rev-vdW-DF2//r2SCAN+rVV10 run on clean Ru(0001), reaction SiMe3(NMe2) → C5H14NSi* + H* (by C-H scission; SiMe3(NMe2) = (dimethylamino)trimethylsilane), supercell area of 1.01 nm² (remark: not checked against measurements) finished: reaction energy from the separated reactants to the adsorbed products, with the surface annealed = -1.81 eV